Computed values

tetragonal HfCrAl6 (P4/mmm, no. 123) was studied in r²SCAN, where its calculated band gap equals 0.0 eV.
cubic Li2CuSb (F-43m, no. 216) was studied in r2SCAN+rVV10, where its calculated band gap equals 0.7 eV.
Within HSE, tetragonal Li2ZnSiTe4 (I-42m, no. 121) is found to have a calculated band gap of 1.8 eV.
Within HSE, cubic NiSbSe (P2_13, no. 198) is found to have a calculated band gap of 0.0 eV.
Within r²SCAN, YZrGa3 (Cmmm) is found to have a calculated band gap of 0.0 eV.
orthorhombic GaAlAsP (Pmm2, no. 25) was studied in HSE, where its calculated band gap equals 1.9 eV.
orthorhombic Ba2TmInSe5 (Cmc2_1, no. 36) was studied in HSE (remark: 4f levels left out), where its calculated band gap equals 2.1 eV.
Within r²SCAN, monoclinic La28FePd11 (Cm, no. 8) is found to have a calculated band gap of 0.0 eV.
orthorhombic La3RuGe3 (Cmcm, no. 63) was studied in r²SCAN, where its calculated band gap equals 0.0 eV.
Within HSE, tetragonal KNaSmNbO5 (P4/nmm, no. 129) (remark: 4f levels left out) is found to have a calculated band gap of 5.0 eV.
rhombohedral ZnAlAsSe (R3m, no. 160) was studied in evGW0, where its calculated band gap equals 2.8 eV.
tetragonal TlAlTe2 (I4/mcm, no. 140) was studied in HSE, where its calculated band gap equals 1.1 eV.